Within r²SCAN, tetragonal lithium magnesium tin sulfide (Li$_2$MgSnS$_4$) (space group I-4, No. 82) is found to have an electric field gradient V$_{zz}$ at S of 14.1 ×10²¹ V/m², a S quadrupolar asymmetry parameter η$_Q$ of 0.21, a S quadrupolar coupling constant C$_Q$ (absolute value) of 23.6 MHz and a highest NQR transition frequency for S of 11.9 MHz.
Within r²SCAN, rhombohedral intermetallic Sc$_2$Mg$_2$Ni$_3$ (space group R-3m, No. 166) is found to have an intraband plasma frequency of 4.12 eV, an rms Fermi velocity ⟨v_F²⟩^(1/2) of 4.36 ×10⁵ m/s, a λ × ρ$_0$ of 13.7 ×10⁻¹⁶ Ω m², a lowest plasma frequency ω$_p$ of 3.54 eV, a maximum plasma energy ħω_p of 4.38 eV and a ρ$_{0λ}$ along the best axis of 12.2 ×10⁻¹⁶ Ω m².